First-principles data

r²SCAN+rVV10 gives Mg4MnTe4Se [I-4] a largest sphere-integrated spin magnetic moment of 4.40 Bohr magnetons.
r2SCAN predicts that Ti4VGe3 [I4/mcm] has a largest sphere-integrated spin magnetic moment of 0.90 Bohr magnetons.